First-principles data

Crystal, Symmetry, System, Theory, Remark, Result
CuAu-ordered Ga0.5Al0.5As, -, "F(i), an ordered alloy", DD-RSH-CAM, a lower state may be missing; this method missed its lab check, transition level (+/−) above Ev 0.27 eV; transition level (+/−) below Ec 1.77 eV
A-type lanthanum sesquioxide, -, "Mn(La), net spin 1 μB at charge +3 and 2 μB at charge +2", HSE, the spin is unsure; may be a broken-symmetry spin state; the host itself traps this carrier about as well, triple donor level (3+/2+) above Ev 0.49 eV; triple donor level (3+/2+) below Ec 4.75 eV
ordered Mg0.5Zn0.5O, Pmc2_1, "Sc(Mg), an ordered alloy", r²SCAN with HSE06 band edges + a hydrogenic model with r²SCAN's band mass, less sure for a partly filled d or f shell; the host's gap may be too narrow; this method missed its lab check, donor level (+/0) above Ev 3.78 eV; donor level (+/0) below Ec 0.08 eV
Si2CN4 (silicon carbodiimide nitride), Aea2, Ge(C), r²SCAN with HSE06 band edges + a polaron self-interaction correction, the host's gap may be too narrow, donor level (+/0) above Ev 0.80 eV; donor level (+/0) below Ec 4.98 eV